[GGA-PBEsol] Sc4BS3 (Cmmm) (remark: without LO-TO splitting): top zone-centre optical mode = 498 1/cm